{"compound": "Co4N", "space_group": "Pm-3m", "system": "no spin", "method": "DFT-PBEsol", "electronic DOS in a window of about ±0.4 eV centered on the Fermi energy [states/eV per atom]": 2.224, "total energy with respect to the ferromagnetically initialised solution [meV per Co atom]": 195.2}
{"compound": "Al1 As3 B2", "space_group": "P3m1, No. 156", "system": "+1.6% (0001) biaxial strain, out-of-plane dimension fixed", "method": "rVV10", "electronic DOS in a window of about ±0.4 eV centered on the Fermi energy [states/eV per atom]": 0.236, "avg. in-plane stress (+ = tension) [GPa]": 4.031}
{"compound": "Fe1 Ga2 Te4", "space_group": "P-42m, No. 111", "system": "under 1.5 GPa pressure", "method": "DFT-PBEsol", "electronic DOS in a window of about ±0.4 eV centered on the Fermi energy [states/eV per atom]": 0.462, "maximum local spin moment [μB]": 2.893}
{"compound": "Co3 Ru1 Si8", "space_group": "R-3m, No. 166", "system": "under 7.5 GPa pressure", "method": "DFT-PBEsol", "electronic DOS in a window of about ±0.4 eV centered on the Fermi energy [states/eV per atom]": 0.340}
{"compound": "LuFe2O4", "space_group": "C2/m", "system": "-2% biaxial strain in the (001) plane", "method": "PW91", "remark": "doubtful", "electronic DOS in a window of about ±0.4 eV centered on the Fermi energy [states/eV per atom]": 0.524}
{"compound": "In1 O3 V1", "space_group": "Pnma, No. 62", "method": "DFT-PBE", "electronic DOS in a window of about ±0.4 eV centered on the Fermi energy [states/eV per atom]": 0.483, "spin polarization near EF [%]": 95.10, "maximum local spin moment [μB]": 1.787}
{"compound": "Co1 Ni4 Si10", "space_group": "Immm, No. 71", "system": "+2% biaxial strain parallel to (010)", "method": "WC", "remark": "doubtful: the average over energy may be far from the value at the Fermi level itself, and can even change the other way", "electronic DOS in a window of about ±0.4 eV centered on the Fermi energy [states/eV per atom]": 0.227}
{"compound": "FeIr", "space_group": "R-3m", "system": "-3% biaxial strain in the (0001) plane", "method": "DFT-PBE", "remark": "doubtful: the average over energy may be far from the value at the Fermi level itself, and can even change the other way", "electronic DOS in a window of about ±0.4 eV centered on the Fermi energy [states/eV per atom]": 0.839}
{"compound": "TaNbW2S8", "space_group": "P1", "system": "-2% biaxial strain in the (100) plane", "method": "PBE+D3(BJ)", "remark": "doubtful: it relaxed to a cell whose proportions differ from the given one's by over 8%", "electronic DOS in a window of about ±0.4 eV centered on the Fermi energy [states/eV per atom]": 0.427, "energy difference ΔE with respect to the unstrained lattice [meV atom⁻¹]": 12.53, "avg. in-plane stress (+ = tension) [GPa]": -5.596}
{"compound": "Nb3Pt2Al7", "space_group": "Fmmm", "method": "r2SCAN+rVV10", "electronic DOS in a window of about ±0.4 eV centered on the Fermi energy [states/eV per atom]": 0.661}
{"compound": "WGeSi", "space_group": "Cm", "system": "-4.5% uniaxial strain along [010]", "method": "MS2", "electronic DOS in a window of about ±0.4 eV centered on the Fermi energy [states/eV per atom]": 0.217}
{"compound": "Ag6 Au1 Co1 In4", "space_group": "Cm, No. 8", "method": "DFT (r2SCAN)", "electronic DOS in a window of about ±0.4 eV centered on the Fermi energy [states/eV per atom]": 0.403, "spin polarization near EF [%]": -29.74, "maximum local spin moment [μB]": 1.697}
{"compound": "P8 Pb3 Si3", "space_group": "P-6, No. 174", "method": "DFT-PBEsol", "electronic DOS in a window of about ±0.4 eV centered on the Fermi energy [states/eV per atom]": 0.403}
{"compound": "Al3 N8 V3", "space_group": "P-6, No. 174", "method": "DFT-PBEsol", "electronic DOS in a window of about ±0.4 eV centered on the Fermi energy [states/eV per atom]": 0.161}
{"compound": "Co1 Fe6 Pt5", "space_group": "P4/mmm, No. 123", "system": "using the Fe6CoNi5 cell parameters", "method": "DFT-PBE", "electronic DOS in a window of about ±0.4 eV centered on the Fermi energy [states/eV per atom]": 0.951, "spin polarization near EF [%]": 12.56, "maximum local spin moment [μB]": 2.451}
{"compound": "Co6 Ge6 Hf1", "space_group": "P6/mmm, No. 191", "method": "DFT (LDA)", "electronic DOS in a window of about ±0.4 eV centered on the Fermi energy [states/eV per atom]": 0.727}